We ran r²SCAN+SOC on Ti4Hf3C3N4 (space group #107) and found that its near-Fermi-level density of states (DOS, window half-width ≈ 0.4 eV) is 0.314 states/eV per atom.